Calculated properties

Calculations on nitrogen substituting for antimony (N_Sb) in GaSb (gallium antimonide) (with the pure elements as reservoirs) with HSE06 (remark: an unsure finite-size correction; not checked against measurements) yield a formation energy at the VBM for charge state -1 of 2.77 eV.
With r²SCAN with HSE06 band edges, we obtain for chromium substituting for aluminum (Cr_Al) in AlN (aluminum nitride) (in the growth that favours it most, with chemical potentials relative to the elements of -0.72 eV for Cr and -2.23 eV for Al) (remark: not checked against measurements) a formation energy at the VBM for charge state +2 of -1.72 eV, a formation energy at the VBM for charge state +1 of -1.10 eV, a formation energy at the VBM for charge state 0 of 1.78 eV, a formation energy at the VBM for charge state -1 of 5.69 eV, a formation energy at the VBM for charge state -2 of 10.80 eV and a defect formation enthalpy with the Fermi energy at midgap of 1.70 eV.
Calculations on an arsenic interstitial defect (Asᵢ) in magnesium aluminate spinel [Fd3̄m, cubic] (with the pure elements as reservoirs) with HSE06 (remark: a lower state may be missing; an unsure finite-size correction; not checked against measurements) yield a formation energy at the VBM for charge state +5 of -5.84 eV.
With r²SCAN+rVV10 with HSE06 band edges, we obtain for interstitial W in 1T-HfS2 [P-3m1] (in the growth that favours it most, with chemical potentials relative to the elements of 0 eV for W) (remark: a lower state may be missing; not converged with the cell's size; not checked against measurements) a formation energy at the VBM for charge state +4 of -2.02 eV.
Calculations on arsenic substituting for aluminum (As_Al) in zinc blende aluminum phosphide [F4̄3m, cubic] (in the growth that favours it most, with chemical potentials relative to the elements of 0 eV for As and -1.49 eV for Al) with r²SCAN with HSE06 band edges (remark: not checked against measurements) yield a formation energy at the VBM for charge state +2 of -0.66 eV, a formation energy at the VBM for charge state +1 of 0.22 eV, a formation energy at the VBM for charge state 0 of 1.64 eV, a formation energy at the VBM for charge state -1 of 4.18 eV, a formation energy at the VBM for charge state -2 of 6.97 eV and a defect formation enthalpy with the Fermi energy at midgap of 1.36 eV.
Calculations on interstitial F in monoclinic As2Se3 [P21/c] (in the growth that favours it most, with chemical potentials relative to the elements of -2.95 eV for F) with r²SCAN+rVV10 with HSE06 band edges (remark: a lower state may be missing; not checked against measurements) yield a formation energy at the VBM for charge state +3 of 0.64 eV, a formation energy at the VBM for charge state +1 of 0.59 eV, a formation energy at the VBM for charge state 0 of 1.31 eV, a formation energy at the VBM for charge state -1 of 1.89 eV and a defect formation enthalpy with the Fermi energy at midgap of 0.89 eV.
Calculations on a carbon interstitial defect (Cᵢ) in molybdenite (molybdenum disulfide) [P6₃/mmc, hexagonal] (in the growth that favours it most, with chemical potentials relative to the elements of 0 eV for C) with r²SCAN+rVV10 with HSE06 band edges (remark: a lower state may be missing; not checked against measurements) yield a formation energy at the VBM for charge state +2 of 4.41 eV, a formation energy at the VBM for charge state 0 of 3.73 eV, a formation energy at the VBM for charge state -1 of 4.43 eV, a formation energy at the VBM for charge state -2 of 5.53 eV and a defect formation enthalpy with the Fermi energy at midgap of 3.69 eV.
With r²SCAN with HSE06 band edges, we obtain for B on N's site in β-Si3N4 [P63/m] (on the 2c site with 3 Si neighbours at a mean 1.73 Å, in the growth that favours it most, with chemical potentials relative to the elements of -0.51 eV for B and -2.23 eV for N) (remark: not checked against measurements) a formation energy at the VBM for charge state +2 of 1.58 eV, a formation energy at the VBM for charge state +1 of 1.97 eV, a formation energy at the VBM for charge state 0 of 2.96 eV, a formation energy at the VBM for charge state -1 of 6.54 eV, a formation energy at the VBM for charge state -2 of 11.48 eV and a defect formation enthalpy with the Fermi energy at midgap of 2.96 eV.
With r²SCAN with HSE06 band edges, we obtain for a chromium interstitial defect (Crᵢ) in ZnInGaO₄ (indium gallium zinc oxide) [R3m, rhombohedral] (in the growth that favours it most, with chemical potentials relative to the elements of -1.77 eV for Cr) (remark: a lower state may be missing; an unsure finite-size correction; not checked against measurements) a formation energy at the VBM for charge state +3 of -4.22 eV and a defect formation enthalpy with the Fermi energy at midgap of 0.32 eV.
Calculations on Si on La's site in hexagonal La2O3 [P-3m1] (in the growth that favours it most, with chemical potentials relative to the elements of -0.27 eV for Si and -1.56 eV for La) with r²SCAN with HSE06 band edges (remark: not checked against measurements) yield a formation energy at the VBM for charge state +1 of -2.12 eV, a formation energy at the VBM for charge state -1 of 7.13 eV and a defect formation enthalpy with the Fermi energy at midgap of 0.53 eV.
Calculations on interstitial P in GeAsSe [Pnna] (in the growth that favours it most, with chemical potentials relative to the elements of 0 eV for P) with r²SCAN+rVV10 with HSE06 band edges (remark: a lower state may be missing; the defect may not keep this charge in a larger cell; not checked against measurements) yield a formation energy at the VBM for charge state -2 of 5.49 eV.
With r²SCAN with HSE06 band edges, we obtain for interstitial Ru in GeSi3 [P-4m2] (an ordered alloy, in the growth that favours it most, with chemical potentials relative to the elements of -1.7 eV for Ru) (remark: a lower state may be missing; not converged with the cell's size; not checked against measurements) a formation energy at the VBM for charge state -1 of 4.45 eV.
With r²SCAN with HSE06 band edges, we obtain for interstitial Na in zinc-blende CdS [F-43m] (in the growth that favours it most, with chemical potentials relative to the elements of -1.21 eV for Na) (remark: a lower state may be missing; not checked against measurements) a formation energy at the VBM for charge state +1 of -0.97 eV and a defect formation enthalpy with the Fermi energy at midgap of 0.09 eV.
With r²SCAN with HSE06 band edges, we obtain for a potassium interstitial defect (Kᵢ) in ferroelectric orthorhombic zirconia (in the growth that favours it most, with chemical potentials relative to the elements of -0.1 eV for K) (remark: a lower state may be missing; not checked against measurements) a formation energy at the VBM for charge state +1 of 2.54 eV and a defect formation enthalpy with the Fermi energy at midgap of 5.29 eV.
With r²SCAN with HSE06 band edges, we obtain for a substitutional silver dopant (Ag_C) in diamond (carbon) (in the growth that favours it most, with chemical potentials relative to the elements of 0 eV for Ag and 0.12 eV for C) (remark: not converged with the cell's size; an unsure finite-size correction; not checked against measurements) a formation energy at the VBM for charge state +3 of 13.05 eV, a formation energy at the VBM for charge state +2 of 12.46 eV and a formation energy at the VBM for charge state -3 of 28.68 eV.
With r²SCAN with HSE06 band edges + a polaron self-interaction correction, we obtain for Zn on Zr's site in ZrSiO4 [I41/amd] (in the growth that favours it most, with chemical potentials relative to the elements of -2.3 eV for Zn and -9.29 eV for Zr) (remark: not checked against measurements) a formation energy at the VBM for charge state -1 of 6.11 eV.
With r²SCAN with HSE06 band edges, we obtain for nickel substituting for aluminum (Ni_Al) in yttrium aluminum garnet (YAG) (on the 16a site with 6 O neighbours at a mean 1.92 Å, in the growth that favours it most, with chemical potentials relative to the elements of -1.31 eV for Ni and -6.84 eV for Al) (remark: the defect may not keep this charge in a larger cell; not checked against measurements) a formation energy at the VBM for charge state -2 of 10.19 eV.
With r²SCAN with HSE06 band edges, we obtain for magnesium substituting for barium (Mg_Ba) in tetragonal barium titanate (in the growth that favours it most, with chemical potentials relative to the elements of -4.85 eV for Mg and -5.65 eV for Ba) (remark: the perfect host is probably unstable at 0 K; not checked against measurements) a formation energy at the VBM for charge state +2 of 0.42 eV, a formation energy at the VBM for charge state 0 of 1.55 eV and a defect formation enthalpy with the Fermi energy at midgap of 1.55 eV.
Calculations on boron substituting for oxygen (B_O) in HfZrO₄ (HZO) [P1̄, triclinic] (an ordered alloy, on the 2i site with 1 Hf + 2 Zr + 1 O neighbours at a mean 2.20 Å, with the pure elements as reservoirs) with HSE06 (remark: not checked against measurements) yield a formation energy at the VBM for charge state +3 of -3.06 eV, a formation energy at the VBM for charge state +1 of 4.31 eV, a formation energy at the VBM for charge state -1 of 13.43 eV and a formation energy at the VBM for charge state -3 of 22.86 eV.
With r²SCAN with HSE06 band edges, we obtain for rhodium substituting for aluminum (Rh_Al) in α-alumina [R3̄c, rhombohedral] (in the growth that favours it most, with chemical potentials relative to the elements of 0 eV for Rh and -5.93 eV for Al) (remark: an unsure finite-size correction; not checked against measurements) a formation energy at the VBM for charge state +3 of -2.31 eV, a formation energy at the VBM for charge state -3 of 20.66 eV and a formation energy at the VBM for charge state -4 of 28.17 eV.
With r²SCAN with HSE06 band edges, we obtain for a substitutional thallium dopant (Tl_Si) in Si (silicon) (in the growth that favours it most, with chemical potentials relative to the elements of 0 eV for Tl and 0 eV for Si) (remark: not checked against measurements) a formation energy at the VBM for charge state 0 of 2.45 eV, a formation energy at the VBM for charge state -1 of 2.74 eV and a defect formation enthalpy with the Fermi energy at midgap of 2.17 eV.
Calculations on interstitial Mo in Si2ON2 [Cmc21] (with the pure elements as reservoirs) with HSE06 (remark: a lower state may be missing; a hybrid suits this metal reservoir poorly; not checked against measurements) yield a formation energy at the VBM for charge state -1 of 10.61 eV, a formation energy at the VBM for charge state -3 of 21.71 eV and a formation energy at the VBM for charge state -4 of 28.30 eV.
Calculations on W on Ga's site in GaAl7N8 [Cm] (an ordered alloy, with the pure elements as reservoirs) with HSE06 (remark: a hybrid suits this metal reservoir poorly; not checked against measurements) yield a formation energy at the VBM for charge state -1 of 9.36 eV and a formation energy at the VBM for charge state -2 of 14.32 eV.
With r²SCAN+rVV10 with HSE06 band edges, we obtain for a platinum interstitial defect (Ptᵢ) in InP (indium phosphide) (in the growth that favours it most, with chemical potentials relative to the elements of -1.37 eV for Pt) (remark: a lower state may be missing; not checked against measurements) a formation energy at the VBM for charge state +2 of 2.35 eV, a formation energy at the VBM for charge state +1 of 2.37 eV, a formation energy at the VBM for charge state 0 of 2.83 eV and a defect formation enthalpy with the Fermi energy at midgap of 2.83 eV.